Calculated properties

Crystal	Case	Method	Remark	Principal ¹¹B hyperfine value (smallest in size) [MHz]	Principal ¹¹B hyperfine value (middle in size) [MHz]	Principal ¹¹B hyperfine value (largest in size) [MHz]	Core-polarization part of the isotropic ¹¹B hyperfine coupling [MHz]
AlN	pair made of a B dopant on an Al site and a native N interstitial (B_Al–N_i), charge +2, spin 1/2, about Cs symmetry, nucleus: B with 3 N at 1.45 to 1.47 Å, part of the defect, 1.45 Å from the atom with the most spin	HSE06	in a test radical the isotropic part was over 25% off the all-electron value	-16.5	-22.6	-24.8	2.01
hexagonal BN	pair made of a B-on-N antisite and a B-on-N antisite (BN–BN), at the measured lattice, charge -1, spin 1/2, about Cs symmetry, nucleus: B with 2 N at 1.43 to 1.44 Å and 1 B at 1.60 Å, 1.6 Å from the atom with the most spin, mean of 2 alike	HSE06	in a test radical the isotropic part was over 25% off the all-electron value	7.85	8.83	24.1	-5.05